1. Na (space group P63/mmc): DFT (PBEsol) mean density of states in a window of roughly ±0.4 eV centred on E_F 0.464 states/eV per atom, Voigt–Reuss–Hill shear modulus 4.13 GPa, modulus of elasticity (Hill average) 10.71 GPa, elastic stiffness c11 15.90 GPa, elastic stiffness c12 6.37 GPa, elastic stiffness c13 4.00 GPa; vs lab value: Na (bcc, Im-3m): shear modulus = 2.53 GPa (298 K), Young's modulus = 6.8 GPa (298 K)
2. Al₂AsSb (space group P-4m2, No. 115): PBE+D3(BJ) (remark: without LO-TO splitting) top zone-centre optical mode 360 cm^-1